Calculated properties

With PET-OMat-S (machine-learned potential), we obtain for a neutral cobalt vacancy defect in CoIr2Mn (space group P4/mmm) (32-atom supercell, referenced to the pure elements) an energy of formation of 1.9 eV.
Calculations on neutral hafnium on the zirconium site in ordered Hf0.25Zr0.5Ti0.25O2 (space group C2/m) (36-atom supercell, referenced to the pure elements) with AM05 (remark: doubtful: it includes the strain energy of another functional's geometry) yield an energy of formation of -0.3 eV.
With DFT-PBEsol, we obtain for neutral arsenic on the antimony site in ordered ScAs0.5Sb0.5 (space group P63/mmc) (32-atom supercell, referenced to the pure elements) an energy of formation of -0.6 eV.
Calculations on the neutral hydrogen interstitial in Ba6S5Te (space group C2/m) (36-atom supercell, referenced to the pure elements) with TM (remark: doubtful: it includes the strain energy of another functional's geometry) yield an energy of formation of 1.4 eV.